First-principles data

| Formula | Space group | System | Theory | Remark | Result |
|---|---|---|---|---|---|
| α-cristobalite SiO2(101) with 4.9 single silanols per nm² | - | reaction O-Ni(acac)* + H2O + H2O → O-Ni(OH)* + Hacac + H2O (co-reactant's ligand exchange; following O-H* + Ni(acac)2 → O-Ni(acac)* + Hacac; the grafted Ni is bonded to one O and one OH of the surface), 1.63 nm² cell | HSE06-D3(BJ)//r²SCAN+rVV10 | not checked against measurements | co-adsorption energy of the two molecules in the initial state, with negative values meaning binding -1.46 eV; ΔE_rxn from the separated reactants to the separated products 1.17 eV; energy of reaction from isolated reactants to adsorbed products, before any product desorbs -0.68 eV; total E_des of the two product gases 1.86 eV |
| monoclinic HfO2 | P21/c | W on Hf's site next to a vacancy of O, on the O site with 3 Hf neighbours at a mean 2.08 Å, net spin 2 μB at charge +2 and 1 μB at charge +1, in a metastable form at charge +2 and +1 | r2SCAN | the host also self-traps holes; such barriers missed their lab check, and real ones can be far lower | classical barrier to hole trapping by the defect in charge state +1, from configuration-coordinate curves 0.75 eV; Marcus barrier for hole capture in charge state +1 0.80 eV |
| amorphous Si3N4 slab bearing 4.3 NH2 and 4.3 NH per square nanometer of surface | - | etch step (*N)SiF3 + H2O(g) → *NH + SiF3(OH)(g) (H2O breaking the last Si-N back bond; once the site has reacted with 2 HF), reaction site: Si, initial bonds to F: 1.57, 1.58 and 1.59 Å, to N: 1.68 Å, bond broken: 1.68 Å, cell area: 1.16 nm² | HSE06-D3(BJ)//r²SCAN+rVV10 | one patch of a glass that a learned potential made; one site of one small amorphous model; the reference surface relaxed to a lower form; the surface is metastable, as it has a lower form | calculated Eg of the thin slab before reaction, surface states included 4.86 eV; E_HOMO (slab, before reaction, vs. vacuum) -5.76 eV; pre-reaction lowest unoccupied energy level of the slab with respect to vacuum -0.90 eV |